DFT results

Crystal  Space group  Case  Functional  Remark  Result
Ni5Al3  Cmmm  Al vacancy, site of multiplicity 2 and symmetry mmm, with the a axis shorter than b  r2SCAN + dilute-defect thermodynamics  this method missed its lab check on diffusion in compounds  apparent defect formation energy at 300 °C, stoichiometric composition 1.53 eV; E$_f$^eff (300 °C, 0.2 at.% excess Al) 1.80 eV; E$_f$^eff (300 °C, 0.2 at.% excess Ni) 1.26 eV
Al4Ca  I4/mmm  interstitial Al, in an open site, not as a dumbbell, lowest such form found  r2SCAN + dilute-defect thermodynamics  not checked against measurements  apparent defect formation energy at 300 °C, stoichiometric composition 2.06 eV; E$_f$^eff (300 °C, 0.2 at.% excess Al) 1.87 eV; E$_f$^eff (300 °C, 0.2 at.% excess Ca) 2.63 eV
vanadium disilicide  P6$_2$22  point defect v$_{\mathrm{Si}}$  PBEsol + dilute-defect thermodynamics  the same calculation in r2SCAN missed its lab check on diffusion in compounds  apparent defect formation energy at 300 °C, stoichiometric composition 2.21 eV; E$_f$^eff (300 °C, 0.2 at.% excess Si) 3.27 eV; E$_f$^eff (300 °C, 0.2 at.% excess V) 1.52 eV
pentamolybdenum trisilicide  I4/mcm  point defect V$_{\mathrm{Si}}$, site with 4 equivalent positions in the cell and 422 symmetry  r2SCAN + dilute-defect thermodynamics  this method missed its lab check on diffusion in compounds  apparent defect formation energy at 300 °C, stoichiometric composition 1.52 eV; E$_f$^eff (300 °C, 0.2 at.% excess Mo) 0.81 eV; E$_f$^eff (300 °C, 0.2 at.% excess Si) 2.58 eV
Ti5Si3  P63/mcm  Si vacancy  PBEsol + dilute-defect thermodynamics  the same calculation in r2SCAN missed its lab check on diffusion in compounds  apparent defect formation energy at 300 °C, stoichiometric composition 2.16 eV; E$_f$^eff (300 °C, 0.2 at.% excess Si) 3.61 eV; E$_f$^eff (300 °C, 0.2 at.% excess Ti) 1.26 eV
Al1 Hf1  Cmcm  point defect V$_{\mathrm{Hf}}$  RPBE + dilute-defect thermodynamics  the same calculation in r2SCAN missed its lab check on diffusion in compounds  apparent defect formation energy at 300 °C, stoichiometric composition 2.71 eV; E$_f$^eff (300 °C, 0.2 at.% excess Al) 2.11 eV; E$_f$^eff (300 °C, 0.2 at.% excess Hf) 3.30 eV
Al3 Lu1  Pm-3m  point defect Lu$_{\mathrm{Al}}$  RPBE + dilute-defect thermodynamics  not checked against measurements  apparent defect formation energy at 300 °C, stoichiometric composition 1.92 eV; E$_f$^eff (300 °C, 0.2 at.% excess Al) 3.30 eV; E$_f$^eff (300 °C, 0.2 at.% excess Lu) 0.00 eV
Zr2Si  I4/mcm  Si on Zr's site  PBEsol + dilute-defect thermodynamics  not checked against measurements  apparent defect formation energy at 300 °C, stoichiometric composition 2.44 eV; E$_f$^eff (300 °C, 0.2 at.% excess Si) 0.00 eV; E$_f$^eff (300 °C, 0.2 at.% excess Zr) 5.49 eV
Al1 Cu1  C2/m  point defect V$_{\mathrm{Al}}$, site with mult. 2, site symm. 2/m, unit cell with beta = 125°  PBEsol + dilute-defect thermodynamics  the same calculation in r2SCAN missed its lab check on diffusion in compounds  apparent defect formation energy at 300 °C, stoichiometric composition 1.02 eV; E$_f$^eff (300 °C, 0.2 at.% excess Al) 1.31 eV; E$_f$^eff (300 °C, 0.2 at.% excess Cu) 0.82 eV
platinum dialuminide  Fm-3m  point defect V$_{\mathrm{Pt}}$  PBEsol + dilute-defect thermodynamics  the same calculation in r2SCAN missed its lab check on diffusion in compounds  apparent defect formation energy at 300 °C, stoichiometric composition 1.59 eV; E$_f$^eff (300 °C, 0.2 at.% excess Al) 0.88 eV; E$_f$^eff (300 °C, 0.2 at.% excess Pt) 1.95 eV
pentatungsten trisilicide  I4/mcm  point defect V$_{\mathrm{W}}$, Wyckoff position of multiplicity 16, site symmetry m..  RPBE + dilute-defect thermodynamics  the same calculation in r2SCAN missed its lab check on diffusion in compounds  apparent defect formation energy at 300 °C, stoichiometric composition 1.19 eV; E$_f$^eff (300 °C, 0.2 at.% excess Si) 0.83 eV; E$_f$^eff (300 °C, 0.2 at.% excess W) 1.32 eV
zirconium trialuminide  Pm-3m  point defect Al$_{\mathrm{i}}$, two Al atoms sharing one Al site, pair axis roughly ∥ ⟨001⟩  PBEsol + dilute-defect thermodynamics  not checked against measurements  apparent defect formation energy at 300 °C, stoichiometric composition 3.49 eV; E$_f$^eff (300 °C, 0.2 at.% excess Al) 3.23 eV; E$_f$^eff (300 °C, 0.2 at.% excess Zr) 3.70 eV